Simulation summary

crystal  symmetry  method  C_abs/V of a small sphere in water (400–700 nm) [μm²/μm³]  C_abs/V of a small sphere in water (700–1350 nm) [μm²/μm³]
monoclinic Sr2ZnGa3 intermetallic  Cm, no. 8  r2SCAN  12  4.4
orthorhombic Pt2ZrGa intermetallic  Cmcm, no. 63  r2SCAN  10  4.3
monoclinic Mg2Ag2Au3 intermetallic  C2/m, no. 12  r2SCAN  25  1.7
tetragonal NbAgZn6 intermetallic  P4/mmm, no. 123  r2SCAN  12  5.8
hexagonal Ba3Ga5 intermetallic  P63/mmc, no. 194  r2SCAN  13  5.2
tetragonal hafnium silver germanide (HfAgGe)  I4/mmm, no. 139  r2SCAN  14  6.0
V2MoO6  P42/mnm  r²SCAN+U  7.4  12
Co2RuGaC  P4/mmm  r2SCAN  14  3.1
cubic SrPd4In intermetallic  F-43m, no. 216  r2SCAN  19  4.0
Zr4CuGa3  Pmm2  r2SCAN  17  7.4
BaRhAs2  Fmm2  r2SCAN  14  6.2
rhombohedral BaIrAl2 intermetallic  R-3m, no. 166  r2SCAN  27  5.4